DFT results

Calculations on AuV2S4(031) surface (Imm2) (terminated by V over S and Au, from the bulk band edges) with r²SCAN yield an electron affinity (EA) of 5.06 eV.
Calculations on the (101) surface of LaFe2Ge2 (I4/mmm) (ending in Ge over Fe) with r²SCAN yield a surface energy σ of 1.25 J/m2.
Calculations on N migration by the interstitial mechanism in HfSiO4 (zircon-type, charge +3) with RPA+ on r2SCAN's orbitals (remark: this method missed its lab check) yield a migration energy barrier for 3D percolation of 2.56 eV.
Calculations on a defect pair of a S dopant on a P site and P on the In site in zincblende indium(III) phosphide (F-43m) with HSE (remark: shallow levels aren't counted) yield an only stable charge state of 1 e.
With r2SCAN with HSE06 band edges, we obtain for Ge on Cu's site in stannite Cu2CdGeSe4 (I-42m) (remark: further charges may be stable) a zero-phonon energy for electron capture at a centre of charge +2 of 0.64 eV, a relaxation energy for electron capture in charge state +2 of 0.23 eV, an Eem (radiative e⁻ capture, initial charge +2) of 0.41 eV and an emission linewidth at 300 K for electron capture by the +2 charge state of 0.26 eV.
Calculations on the (001) surface plane of kukharenkoite-(La) (Ba2La(CO3)3F) (terminated by BaF over 2 O, from the bulk band edges) with HSE yield an electron affinity (EA) of -0.94 eV.
Calculations on a neutral vacancy on the B sublattice in MoAlB MAB phase (B-rich growth conditions) with r²SCAN yield a formation energy of 1.07 eV.
With HSE, we obtain for the (100) surface of BiGaAl2O6 (C2/c) (ending in AlO2 over O, from the bulk band edges) an ionisation energy of 7.52 eV.